{"compound": "Hg1 Se4 Si1 Tl2", "space_group": "I-42m", "system": "+1.5% equibiaxial strain in (100)", "method": "DFT-r2SCAN", "lowest q = 0 optical phonon frequency ν_opt (minus sign if imaginary) [cm-1]": 19.01}